When Li2TaNbO4 [P-6m2] is calculated with r²SCAN, the rms atomic displacement of lithium per Cartesian direction at 298 K is 0.112 Å, the rms atomic displacement of tantalum per Cartesian direction at 298 K is 0.043 Å, the rms atomic displacement of niobium per Cartesian direction at 298 K is 0.045 Å and the rms atomic displacement of oxygen per Cartesian direction at 298 K is 0.062 Å. When YbAuSb [P63mc] is calculated with r²SCAN, the rms atomic displacement of ytterbium per Cartesian direction at 298 K is 0.121 Å, the rms atomic displacement of gold per Cartesian direction at 298 K is 0.156 Å and the rms atomic displacement of antimony per Cartesian direction at 298 K is 0.102 Å. We ran r²SCAN on Sr11In3Ga4 [Fm-3m, cubic] and found that its rms atomic displacement of strontium per Cartesian direction at 298 K is 0.138 Å, its rms atomic displacement of indium per Cartesian direction at 298 K is 0.137 Å and its rms atomic displacement of gallium per Cartesian direction at 298 K is 0.122 Å. When AlRuO4 [P21/c] is calculated with r²SCAN, the rms atomic displacement of aluminum per Cartesian direction at 298 K is 0.061 Å, the rms atomic displacement of ruthenium per Cartesian direction at 298 K is 0.047 Å and the rms atomic displacement of oxygen per Cartesian direction at 298 K is 0.065 Å. When Cu2BeSnS4 [I-42m] is calculated with r²SCAN, the rms atomic displacement of copper per Cartesian direction at 298 K is 0.119 Å, the rms atomic displacement of beryllium per Cartesian direction at 298 K is 0.099 Å, the rms atomic displacement of tin per Cartesian direction at 298 K is 0.088 Å and the rms atomic displacement of sulfur per Cartesian direction at 298 K is 0.090 Å. We ran r²SCAN on Sc2Co3Si [P63/mmc, hexagonal] and found that its rms atomic displacement of scandium per Cartesian direction at 298 K is 0.077 Å, its rms atomic displacement of cobalt per Cartesian direction at 298 K is 0.070 Å and its rms atomic displacement of silicon per Cartesian direction at 298 K is 0.073 Å. When GaHf3N2 [P63/mmc] is calculated with r²SCAN, the rms atomic displacement of gallium per Cartesian direction at 298 K is 0.092 Å, the rms atomic displacement of hafnium per Cartesian direction at 298 K is 0.054 Å and the rms atomic displacement of nitrogen per Cartesian direction at 298 K is 0.061 Å. We ran r2SCAN+U on double perovskite Ca2FeOsO6 [P21/c, monoclinic] and found that its rms atomic displacement of calcium per Cartesian direction at 298 K is 0.081 Å, its rms atomic displacement of iron per Cartesian direction at 298 K is 0.066 Å, its rms atomic displacement of osmium per Cartesian direction at 298 K is 0.051 Å and its rms atomic displacement of oxygen per Cartesian direction at 298 K is 0.079 Å. We ran r²SCAN on strontium nitride bromide (Sr2NBr) [R-3m, rhombohedral] and found that its rms atomic displacement of strontium per Cartesian direction at 298 K is 0.091 Å, its rms atomic displacement of nitrogen per Cartesian direction at 298 K is 0.099 Å and its rms atomic displacement of bromine per Cartesian direction at 298 K is 0.110 Å. When NdZnPO [R-3m, rhombohedral] is calculated with r²SCAN, the rms atomic displacement of neodymium per Cartesian direction at 298 K is 0.069 Å, the rms atomic displacement of zinc per Cartesian direction at 298 K is 0.093 Å, the rms atomic displacement of phosphorus per Cartesian direction at 298 K is 0.077 Å and the rms atomic displacement of oxygen per Cartesian direction at 298 K is 0.079 Å. We ran r²SCAN on BaSr3O4 [Pm-3m, cubic] and found that its rms atomic displacement of barium per Cartesian direction at 298 K is 0.079 Å, its rms atomic displacement of strontium per Cartesian direction at 298 K is 0.086 Å and its rms atomic displacement of oxygen per Cartesian direction at 298 K is 0.101 Å. When AcSI [R-3m, rhombohedral] is calculated with r2SCAN+rVV10, the rms atomic displacement of actinium per Cartesian direction at 298 K is 0.106 Å, the rms atomic displacement of sulfur per Cartesian direction at 298 K is 0.109 Å and the rms atomic displacement of iodine per Cartesian direction at 298 K is 0.131 Å.